First-principles data

crystal & symmetry & system & method & lowest zone-center optical phonon frequency (negative if imaginary) [cm^-1] \\
\hline
Cr$_{2}$Pt & #227 & - & r2SCAN & 86.17 \\
Ti$_{4}$ZrN$_{4}$ & #87 & ε$_{biax}$ = -4.5% in the (001) plane & PBEsol & 211.0 \\